DFT results

- Ru₂Al₃ intermetallic (space group I4/mmm), vacancy-mediated osmium diffusion, on Al's site, paired with a vacancy of Al: r2SCAN meta-GGA (remark: in the lowest pair an atom of Ru has filled the Al vacancy and left its own site empty) magnetic moment of Os in the lowest-energy state 0 μB, relaxation volume in the lowest-energy state -3.6 Å³, minimum Os-Ru distance in the ground state 2.53 Å, minimum Os-Al distance in the ground state 2.55 Å